HSE06 predicts that GaAu3Ba2 (Pmm2, No. 25) has a lowest optical phonon frequency at Γ (imaginary shown as negative) of 47.64 cm⁻¹.

r2SCAN gives Ga5PAs3Sb (R3m) a lowest optical phonon frequency at Γ (imaginary shown as negative) of 40.64 cm⁻¹.

r2SCAN+rVV10 gives MoO3-II (P2_1/m, No. 11) (+1.5% [001] uniaxial strain, lateral dimensions fixed) a lowest optical phonon frequency at Γ (imaginary shown as negative) of 95.93 cm⁻¹.

rVV10 predicts that N2O (Pnma) (at 4 GPa) has a lowest optical phonon frequency at Γ (imaginary shown as negative) of 39.81 cm⁻¹.

MACE-MPA-0 (machine-learned potential) gives Sr4NiPtCu2P4 (Imm2) (-1% biaxial strain in the (001) plane) a lowest optical phonon frequency at Γ (imaginary shown as negative) of 68.62 cm⁻¹.

r2SCAN predicts that YMgNS (P4/mmm, No. 123) has a lowest optical phonon frequency at Γ (imaginary shown as negative) of -245.3 cm⁻¹.

PBEsol gives Sc2GaAlN4 (I-4) a lowest optical phonon frequency at Γ (imaginary shown as negative) of 221.3 cm⁻¹, a one-third of the trace of the high-frequency dielectric tensor of 6.222, a long-wavelength refractive index n∞ averaged over polarisation directions of 2.494 and a ne − no of -0.023.

PBEsol gives Mg4SeTe3 (I-42m, No. 121) (+0.8% (001) biaxial strain) a lowest optical phonon frequency at Γ (imaginary shown as negative) of 55.81 cm⁻¹, a one-third of the trace of the high-frequency dielectric tensor of 5.440, a long-wavelength refractive index n∞ averaged over polarisation directions of 2.333 and a ne − no of -0.001.

HSE06 gives Hf3C2N (I4/mmm, No. 139) a lowest optical phonon frequency at Γ (imaginary shown as negative) of 138.4 cm⁻¹.

HSE06 gives InCoSc2 (P4/mmm, No. 123) (-1% (100) biaxial strain) a lowest optical phonon frequency at Γ (imaginary shown as negative) of 124.9 cm⁻¹.

PBEsol predicts that PdNb4 (C2/m, No. 12) has a lowest optical phonon frequency at Γ (imaginary shown as negative) of 79.48 cm⁻¹.

MACE-MPA-0 (machine-learned potential) gives ZrAg2MgSe4 (I-42m, No. 121) a lowest optical phonon frequency at Γ (imaginary shown as negative) of 26.12 cm⁻¹.

HSE06 predicts that Ag3SO4F (P-43m, No. 215) (under an applied pressure of 16 GPa) has a lowest optical phonon frequency at Γ (imaginary shown as negative) of -55.39 cm⁻¹.

HSE06 predicts that Bi2PtLa (P4/nmm, No. 129) has a lowest optical phonon frequency at Γ (imaginary shown as negative) of -44.18 cm⁻¹.

PET-OMAD-S (machine-learned potential) gives In2Ga2AlSb5 (Imm2) a lowest optical phonon frequency at Γ (imaginary shown as negative) of 36.30 cm⁻¹.

PET-OMAD-S (machine-learned potential) predicts that Ag4Nb (I4/m, No. 87) has a lowest optical phonon frequency at Γ (imaginary shown as negative) of 117.1 cm⁻¹.